Calculated properties

HSE06 hybrid DFT gives a complex of a nitrogen vacancy defect and a carbon substitutional on nitrogen in aluminium nitride (charge +1, spin 1/2, about Cs symmetry, nucleus: Al with 4 N at 1.87 to 1.91 Å, 2.98 Å from the atom with the most spin, mean of 2 alike) (remark: rough, as it's sensitive to the k-mesh; the isotropic part lacks core polarization) a ²⁷Al principal hyperfine constant A_ii (smallest in magnitude) of 8.03 MHz, an intermediate-magnitude principal value of the ²⁷Al hyperfine tensor of 8.12 MHz and an aluminum-27 A-tensor principal value with the largest magnitude of 9.78 MHz.
HSE06 hybrid DFT predicts that interstitial hydrogen in theta-aluminum(III) oxide in C2/m (charge 0, spin 1/2, about Cs symmetry, nucleus: Al with 6 O at 1.83 to 2.01 Å, 4.29 Å from the atom with the most spin) (remark: this charge is never the stable one; the isotropic part lacks core polarization) has a ²⁷Al principal hyperfine constant A_ii (smallest in magnitude) of 17.0 MHz, an intermediate-magnitude principal value of the ²⁷Al hyperfine tensor of 17.0 MHz and an aluminum-27 A-tensor principal value with the largest magnitude of 21.3 MHz.